First-principles data

- amorphous InGaZnO4 (cooled at 3 K/ps), O atom (bonded to 1 In and 1 Ga at 1.77 to 2.01 Å), defect-free, quenched sample 7: LAK on r2SCAN geometries (remark: such values missed their lab check; a learned potential made the glass) oxygen-17 quadrupolar coupling C_Q 4.55 MHz